Computed values

compound & space group & system & method & calculated band gap [eV] \\
\hline
monoclinic GeSi5 & P2/c, #13 & biaxially strained by +3% in the (001) plane & TPSSh & 0.60 \\